Simulation summary

Ni2InCuSn4 in #164; LAK; near-Fermi-level density of states (DOS, window half-width ≈ 0.2 eV) 0.394 states/eV per atom
In4GaSb5 in R-3m; GGA-PBEsol; near-Fermi-level density of states (DOS, window half-width ≈ 0.2 eV) 0.572 states/eV per atom
Hf4Mn in I4/m; HISS; atomic volume 20.2 A^3/atom
FeCo3Zn4 in #123, with the lattice vectors of FeCo3Al4; GGA-PBEsol; total magnetic moment per atom 0.44 μB per atom